First-principles data

- reaction CH3CH(CH3)OH* → CH3CH(CH3)O* + H* on Ru(0001) precovered with 0.6 p-cymene per nm², 1.59 nm² cell, cymene: p-cymene: optB88-vdW//rev-vdW-DF2 (remark: the same calculation in rev-vdW-DF2 missed its lab check on clean surfaces' barriers; any barrier to entering the layer is left out) energy of the transition state relative to the gas-phase reactant -0.24 eV
- B20 ruthenium monosilicide, Mn(i): hybrid DFT (HSE06) (remark: an unsure finite-size correction; a lower state may be missing; spin-orbit coupling matters here, and is left out; less sure for a partly filled d or f shell; a charge may not be stable; this method missed its lab check) transition level above valence band (+2/+1) 0.28 eV, transition level below conduction band (+2/+1) 0.46 eV, transition level above valence band (+1/0) 0.31 eV, transition level below conduction band (+1/0) 0.43 eV, transition level above valence band (0/-1) 0.63 eV, transition level below conduction band (0/-1) 0.11 eV
- amorphous mixed oxide of indium, gallium and zinc in the atomic proportions 1:4:1, In atom (neighbours O at 2.04, 2.10, 2.11, 2.12 and 2.22 Å; nearest metal Ga at 3.09 Å), defect-free, quenched sample 3: HSE06 ΔSCF on r²SCAN geometries (remark: not checked against measurements; a learned potential made the glass) core-level In 3d binding-energy shift (relative to its element's mean in the defect-free film) -0.02 eV
- titanium disilicide [No. 63], vacancy-mediated migration of Y, on Ti's site, paired with a vacancy of Ti, axes a < c < b: DFT (r2SCAN) magnetic moment of Y (at the transition state) 0 μB, relaxation volume (at the transition state) 27.0 Å³, shortest Y-Si distance (at the transition state) 2.63 Å, shortest Y-Ti distance (at the transition state) 3.32 Å
- aqueous [Ce(C6H5O7)(OH)(H2O)4], square antiprismatic, singlet, ligand bound by 1 alcohol O and 2 carboxyl O, protonated at carboxyl O; ligand, in any protonation state: citrate: ωB97M-V/SMD//B3LYP-D4 with no outer waters Wiberg bond order from Ce to the ligand's alcohol O 0.89, lowest Wiberg bond order from Ce to the ligand's carboxyl O 0.50, highest Wiberg bond order from Ce to the ligand's carboxyl O 0.58, Wiberg bond order from Ce to hydroxide 1.15, lowest Wiberg bond order from Ce to water 0.29, highest Wiberg bond order from Ce to water 0.31
- Mg diffusion along the coincidence interface of Cu(111) with C-terminated 3C-SiC(-1-1-1), matched at 13:9 surface cells, rotated by 13.9°, SiC strained by -1.4% and -1.4%: DFT (r2SCAN) (remark: this method missed its lab check; an idealized interface) activation energy including any defect formation (along [-101]) 1.29 eV, activation energy including any defect formation (along [1-21]) 1.29 eV, activation energy in the easiest direction minus the bulk's -0.50 eV, activation energy in the easiest direction minus the bulk's, plus the segregation energy -1.55 eV
- niobium trialuminide [No. 139], W(Al), the lowest of the inequivalent sites, rich limits set by the pure elements or spontaneous vacancies, ignoring other compounds: optB86b-vdW on r²SCAN geometries (remark: not checked against measurements) solution energy (Nb-rich, W from bulk W) 1.72 eV, solution energy (Al-rich, W from bulk W) 2.28 eV
- polar o-ZrO2 co-doped with cation-site La (6.25%) and anion-site H (3.12%), stress-free, one quasi-random Zr30La2O62H2 cell, uniform polarization reversal through the tetragonal structure: DFT-PBEsol (remark: not checked against measurements) switching barrier 48.6 meV per formula unit, energy of the reversed state relative to the start, with the dopants left in place 33.5 meV per formula unit, spontaneous polarization (half the charge switched along c) 48.0 μC/cm²
- amorphous mixed oxide of indium, gallium and zinc in the atomic proportions 4:1:1, O atom (bonded to 3 In; 3.92 Å from the defect) at an O vacancy holding one H (charge +1; as H on metal; the missing O was bonded to 4 In; nearest metals In at 2.1 Å, In at 2.3 Å, In at 2.5 Å, In at 2.6 Å and Ga at 3.3 Å): LAK on r²SCAN geometries (remark: such values missed their lab check; a learned potential made the glass) quadrupole coupling C_Q of ¹⁷O 3.70 MHz
- free-standing (100)-oriented anatase TiO2 film (I41/amd, 8 cation layers thick), 2×1 cell, with 4 NH3 taken up on each face per 72 Å² cell: one-shot HSE06 on r²SCAN+rVV10 orbitals and geometries (remark: not checked against measurements; sensitive to the arrangement of H; one-shot gaps come out too wide in this compound; the k-mesh can miss a band edge) electron affinity (from the bulk band edge, mean of both faces) 1.51 eV
- non-crystalline Ga-Zn oxide of metal composition Ga:Zn = 1:1, Zn atom (bonded to 5 O at 1.86 to 2.26 Å), defect-free, quenched sample 8: HSE06 on r²SCAN geometries (remark: such values missed their lab check; a learned potential made the glass; the sign means little, as η is near 1) quadrupole coupling C_Q of ⁶⁷Zn 25.8 MHz
- Ga-site vacancy close to the interface of SiO2 on the polar Al0.25Ga0.75N faces, 5.8 Å into the Al0.25Ga0.75N from interface 1, the metal face, (0001), of Al0.25Ga0.75N against SiO2, at a site bonded to 4 N: hybrid DFT (HSE06) (remark: one site in one model; the defect moves or rebonds away from this site; this method missed its lab check) isotropic N-14 hyperfine coupling of the atom with the most spin (charge state +2) 69.5 MHz
- α-alumina, Al-site Bi, charge -1, spin 1/2, about C3 symmetry, nucleus: Al with 6 O at 1.91 to 1.93 Å, 3.12 Å from the atom with the most spin: PBEsol on HSE06 geometries (remark: the isotropic part lacks core polarization) isotropic ²⁷Al hyperfine coupling a -4.44 MHz, axial ²⁷Al hyperfine coupling b (A∥ = a + 2b) 0.52 MHz
- amorphous In-Ga oxide (In:Ga = 1:2), Ga atom (bonded to 5 O; 3.60 Å from the defect) at interstitial H (charge -1; as a hydroxyl; nearest metals Ga at 2.4 Å, In at 2.7 Å, Ga at 2.8 Å, Ga at 3.1 Å and Ga at 3.2 Å): DFT (r2SCAN) (remark: such values missed their lab check; a learned potential made the glass; metals trap two of the electrons, and in HSE06 such forms are almost never as stable as charge +1; includes a lasting rearrangement of the glass) quadrupole coupling C_Q of ⁷¹Ga 6.6 MHz, field-gradient asymmetry η 0.72
- metathesis reaction In(CH3)3 + SiCl(CH3)3 → In(CH3)2Cl + Si(CH3)4 in the gas phase: ωB97X-D3(BJ) activation entropy at 298 K and 1 bar (from separated reactants, singlet path) -198.3 J/(mol K), zero-point contribution to the activation enthalpy (from separated reactants, singlet path) 9.0 kJ/mol
- amorphous mixed oxide of indium, gallium and zinc in the atomic proportions 1:1:4, O atom (bonded to 1 In and 3 Zn at 2.00 to 2.05 Å), defect-free, quenched sample 5: DFT (r2SCAN) (remark: such values missed their lab check; a learned potential made the glass; the sign means little, as η is near 1) quadrupole coupling C_Q of ¹⁷O -3.17 MHz, field-gradient asymmetry η 0.95
- interphase-boundary diffusion of Si along coincidence-matched Ru(0001)/N-terminated TiN(111), matched at 16:13 surface cells, rotated by 13.9°, TiN strained by 0.3% and 0.3%: RPBE (remark: the same calculation in r2SCAN missed its lab check; an idealized interface) activation energy including any defect formation (along [2-1-10]) 2.66 eV, activation energy including any defect formation (along [01-10]) 2.66 eV, activation energy in the easiest direction minus the bulk's -1.35 eV, activation energy in the easiest direction minus the bulk's, plus the segregation energy -1.89 eV
- oxygen vacancy near the a-Hf0.5Zr0.5O2/a-SiO2 interface, 5.4 Å into the amorphous SiO2 from interface 1, total charge 0, reaction: Si-Si + H2 → Si-H + H-Si: r²SCAN+rVV10 (remark: one path at one site in one model; not checked against measurements) energy of the initial state relative to the neutral site alone and H2 in the gas -0.12 eV, energy of the transition state relative to the neutral site alone and H2 in the gas 3.15 eV
- one W adatom on 0.25 ML S/Cu(100): r²SCAN+rVV10 (remark: not checked against measurements; the adatom is metastable, as it's lower once it enters or rearranges the surface; it may sink or react before it hops; the added element's arrangement is assumed) hopping diffusion barrier in the easiest direction 1.126 eV
- an O vacancy with added H near the interface of amorphous La2O3 on amorphous SiO2, 0.5 Å into the amorphous La2O3 from interface 1: hybrid DFT (HSE06) (remark: one site in one model; the defect moves or rebonds away from this site; a lower state of another sort isn't counted; a lower structure may be missing; the passivant doesn't stay bonded at the defect; includes a wider rearrangement of the stack; an unsure charge correction; not checked against measurements) binding energy (positive if bound) relative to a free H atom (charge +2 before and after) 3.94 eV
- F-substituted 2H-MoTe2 (P63/mmc, 1% of Te replaced, N_F = 2.6×10²⁰ cm⁻³), bulk layered crystal, periodic array of neutral dopants, at the undoped r2SCAN+rVV10 lattice, site symmetry m, no spin-orbit coupling: LAK on r²SCAN+rVV10 geometries (remark: not checked against measurements; another form is close in energy, and other methods may prefer it) shift of the valence band edge on doping (aligned at the host's cores) 0.001 eV, spectral weight kept by the valence band edge 98 %, share of the valence band edge on F 0.1 %, spin splitting of the valence band edge (minority minus majority) 0.009 eV, shift of the conduction band edge on doping (aligned at the host's cores) 0.006 eV, spectral weight kept by the conduction band edge 96 %
- solid Cu3(C11H24N3)2(NMe2) (C11H24N3 has SMILES CN(C)C(=NC(C)(C)C)[N-]C(C)(C)C), molecular crystal, space group P21/c, 4 formula units per primitive cell: r²SCAN-D4//rev-vdW-DF2 (remark: the same calculation in rev-vdW-DF2 missed its lab check on differences between like compounds) static sublimation energy (no vibrations) 133.0 kJ/mol, sublimation enthalpy at 298 K (estimated as the static energy minus 2RT) 128.1 kJ/mol, D4 dispersion part of the static sublimation energy 103.0 kJ/mol
- freestanding AlN thin film with (0001) orientation and 6 cation layers derived from the wurtzite structure (P63mc), 2×2 cell, with 1 × (NH2⁻ added on the positive face and H⁺ added on the negative face) per 33 Å² cell: r²SCAN+rVV10 (remark: not checked against measurements; without spin, though a triplet is lower in r2SCAN+rVV10; it may have no barrier to the lower form; only metastable) spacing between cation layers 1 and 2 (counted from the polarization's positive face) 2.408 Å, spacing between cation layers 2 and 3 (counted from the polarization's positive face) 2.456 Å, spacing between cation layers 3 and 4 (counted from the polarization's positive face) 2.436 Å, spacing between cation layers 4 and 5 (counted from the polarization's positive face) 2.440 Å, spacing between cation layers 5 and 6 (counted from the polarization's positive face) 2.425 Å
- adsorbate-free amorphous InGaZnO4, one impact of a neutral 5 eV H atom, incident along the normal, aimed at a point 0.1 Å from the highest In atom, on a line that passes 1.69 Å from O at the top and 0.10 Å from In 1.2 Å below the top, slab at 0 K, at the moment of the greatest force on the projectile: DFT (r2SCAN) (remark: not checked against measurements; one trajectory, not a mean; a learned potential made the glass) potential energy (relative to the slab at rest and the projectile far away) 4.92 eV
- elementary step RhO(hfac)* ⟶ Rh(hfac)* + O* on Rh(211), hfac: hexafluoroacetylacetonate: rev-vdW-DF2 (remark: this method missed its lab check) activation barrier from the adsorbed reactant 0.50 eV
- orthorhombic Sb2Se3 [Pnma], interstitial As: DD-RSH-CAM (remark: a lower state may be missing; a further charge may be stable; this method missed its lab check) highest stable charge 3 e
- O-precovered Mo(110) (10.7 O per nm²) with adsorbed HCHO, 1.12 nm² cell: rev-vdW-DF2 (remark: the layer has a lower arrangement that the search missed) net Bader charge on the adsorbate -0.79 e, work function change on adsorption -0.02 eV, highest harmonic wavenumber of the adsorbate 2955 cm-1
- In-Lu co-doped wurtzite AlN with 8.33% In and 8.33% Lu on the cation sites, stress-free, one quasi-random Al40In4Lu4N48 cell, lowest unconstrained path found for polarization reversal in 48 formula units: DFT (r2SCAN) (remark: not checked against measurements) switching barrier 83.3 meV per formula unit
- cubic boron nitride, Mg(B)–C(N), charge -1, spin 1/2, about C3v symmetry, nucleus: N with 4 B at 1.55 to 1.58 Å, 2.6 Å from the atom with the most spin, mean of 6 alike: r²SCAN on HSE06 geometries net spin on the atom (in its Voronoi cell) 0.004 electrons
- hydroxylated bixbyite In2O3(111), with 3.4 bridging OH per nm², N atom (in C9H17N2Zr; bonded to 2 C and Zr, and to In of the surface) of the adsorbed product of the step O-H* + ZrCp(NMe2)3 → O-Zr(C5H5)(NMe2)2* + HNMe2, coverage 0.56 per nm²: r²SCAN ΔSCF on r²SCAN+rVV10 geometries (remark: not checked against measurements; the product may have lower forms) core-level N 1s binding-energy shift (relative to N bonded to 2 C and Zr in gaseous ZrCp(NMe2)3, a mean over 3 such atoms) -0.06 eV, initial-state part of the N 1s shift (relative to N bonded to 2 C and Zr in gaseous ZrCp(NMe2)3, a mean over 3 such atoms) 1.02 eV, final-state (screening) part of the N 1s shift (relative to N bonded to 2 C and Zr in gaseous ZrCp(NMe2)3, a mean over 3 such atoms) -1.08 eV
- hexagonal gallium nitride, V(N)–Sc(Ga), in its lowest form at each charge: hybrid DFT (HSE06) (remark: not checked against measurements) change in formation energy at a hydrostatic volume change of -1.5% (charge +1, Fermi level at the valence band top) 50 meV, change in formation energy at a hydrostatic volume change of +1.5% (charge +1, Fermi level at the valence band top) -61 meV, change in formation energy at -2% biaxial strain in the (001) plane (charge +1, Fermi level at the valence band top) 209 meV, change in formation energy at +2% biaxial strain in the (001) plane (charge +1, Fermi level at the valence band top) -160 meV, change in formation energy at -1% strain under uniaxial stress along [100] in the most favourable orientation (charge +1, Fermi level at the valence band top) 51 meV, change in formation energy at +1% strain under uniaxial stress along [100] in the most favourable orientation (charge +1, Fermi level at the valence band top) -21 meV
- o-hafnium oxide [No. 29], Y(Hf)–F(O), charge -1, spin 1/2, on the O site with 3 Hf at a mean 2.10 Å, about C1 symmetry, nucleus: F with 2 Hf at 2.16 to 2.20 Å and 1 Y at 2.36 Å, part of the defect, 2.16 Å from the atom with the most spin: r²SCAN on HSE06 geometries (remark: this charge is never the stable one; the electron may be partly the host's own; in a test radical the isotropic part was over 25% off the all-electron value) isotropic ¹⁹F hyperfine coupling a 0.94 MHz, axial ¹⁹F hyperfine coupling b (A∥ = a + 2b) 3.42 MHz